Simulation summary

r2SCAN+rVV10 run on standard-density a-SiO₂ network prepared by the bond-switch technique, one NH3 molecule, at one cell's lowest site, centred 2.31 Å from the nearest atom of the undisturbed glass, closest contact N to Si 2.05 Å, at rest (remark: the glass is a bond-switching model) finished: 7th highest harmonic frequency of the guest (host atoms fixed) = 740 1/cm, 8th highest harmonic frequency of the guest (host atoms fixed) = 730 1/cm, 9th highest harmonic frequency of the guest (host atoms fixed) = 350 1/cm, 10th highest harmonic frequency of the guest (host atoms fixed) = 230 1/cm, 11th highest harmonic frequency of the guest (host atoms fixed) = 230 1/cm, 12th highest harmonic frequency of the guest (host atoms fixed) = 180 1/cm